Computed values

According to BLYP+D3(BJ), cubic perovskite CsYbCl3 (space group Pm-3m) (remark: without LO-TO splitting) has a highest zone-center phonon frequency of 241 cm-1. At the HSE06 level, LaRuRhAs2 (space group I-4m2) (remark: without LO-TO splitting) shows a highest zone-center phonon frequency of 275 cm-1. According to HSE06, KCaBr3 (space group Cmcm) (-1.5% (001) biaxial strain) (remark: without LO-TO splitting) has a highest zone-center phonon frequency of 214 cm-1. At the PET-OMat-S (machine-learned potential) level, Mn5Ga (space group Cmmm) (remark: without LO-TO splitting) shows a highest zone-center phonon frequency of 278 cm-1. At the PBEsol level, Mg6PtAg (space group I4/mmm) (remark: without LO-TO splitting) shows a highest zone-center phonon frequency of 274 cm-1. At the PBEsol level, Ba2BiTaO6 (space group C2/m) (remark: without LO-TO splitting) shows a highest zone-center phonon frequency of 759 cm-1. According to PBEsol, Hg4ZnSe2Te3 (space group R3m) (remark: without LO-TO splitting) has a highest zone-center phonon frequency of 175 cm-1. According to AM05, Ba2AuCu (space group Fm-3m) (with the lattice vectors of Ca2AuCu) (remark: without LO-TO splitting) has a highest zone-center phonon frequency of 141 cm-1. At the HSE06 level, CuIn (space group P6_3/mmc) (uniaxial strain ∥ [1-100]: -3%) (remark: doubtful: the k-mesh, or the interpolation on it, may be too coarse; without LO-TO splitting) shows a highest zone-center phonon frequency of 214 cm-1. At the r2SCAN level, K2PtS2 (space group Cmc2_1) (remark: without LO-TO splitting) shows a highest zone-center phonon frequency of 351 cm-1. At the GAM level, NaLi2Nb3O6 (space group Cm) (remark: without LO-TO splitting) shows a highest zone-center phonon frequency of 600 cm-1. According to PBEsol, Sc2AlN3 (space group P2/m) (remark: without LO-TO splitting) has a highest zone-center phonon frequency of 727 cm-1.